At the PET-MAD-S 1.6 (machine-learned potential) level, rhombohedral RhPt in R-3m, no. 166 (under biaxial strain of +0.8% in the (0001) plane) (remark: without LO-TO splitting) shows a highest zone-center phonon of 228 cm⁻¹.

According to LDA, orthorhombic TaSi in Cmmm, no. 65 (lattice parameters set to ZrSi values) has a density of states within about 0.2 eV of the Fermi level of 0.532 states/eV per atom and a mean Fermi velocity of 7.279 10⁵ m/s.